We ran RPBE//rev-vdW-DF2 on CH$_{3}$C(N)N on the (0001) surface of cobalt (remark: the same calculation in rev-vdW-DF2 missed its lab check) and found that its formation energy taking CH$_{4}$(g), NH$_{3}$(g) and H$_{2}$(g) as reference states is 3.84 eV.